Calculated properties

tetragonal germanium tetrabromide in I-42m (P = 1.5 GPa) was studied in RS-DDH, where its calculated Eg equals 5.27 eV.
Within MS1, beta-zinc tetraborate (remark: doubtful: the cell isn't fully relaxed) is found to have a calculated Eg of 6.16 eV.
Within DFT-LDA, CuW8 in I4/mmm is found to have a calculated Eg of 0.00 eV.
Within LDA+U, orthorhombic Hf2NbO8V in Cmm2 is found to have a calculated Eg of 1.55 eV.
MAX-phase GaNTi2 (+1.6% [1-100] uniaxial strain, lateral dimensions fixed) was studied in AM05, where its calculated Eg equals 0.00 eV.
Within DFT (PBEsol), triclinic CuF6Ge in P-1 is found to have a calculated Eg of 0.25 eV.
Within DFT (PBEsol), cubic I6Rb2Ru in Fm-3m is found to have a calculated Eg of 0.00 eV.
Within hybrid DFT (HSE06), orthorhombic Ga5Zn in Cmmm is found to have a calculated Eg of 0.00 eV.
K2AgAuS2 in C2/m was studied in DSH, where its calculated Eg equals 3.84 eV.
tetragonal GaNaS2 in I-42d was studied in hybrid DFT (HSE06), where its calculated Eg equals 3.84 eV.
Within BEEF-vdW, rhombohedral neptunyl fluoride in R-3m is found to have a calculated Eg of 0.26 eV.
Within BLYP, rhombohedral ordered AlAs0.25Sb0.75 in R3m is found to have a calculated Eg of 0.35 eV.
Within evGW0@PBEsol, monoclinic BrN3Pb in P21/m is found to have a calculated Eg of 4.07 eV.
Within HISS, cubic LiLuRhSb in F-43m is found to have a calculated Eg of 0.98 eV.
Within HLE17, rhombohedral MgO6PbTiZn in R3 (at the lattice parameters of MgZnPbMnO6) is found to have a calculated Eg of 2.31 eV.
Within hybrid DFT (HSE06), orthorhombic CaPb2Te3 in Immm (-0.5% uniaxial strain parallel to [010]) is found to have a calculated Eg of 1.65 eV.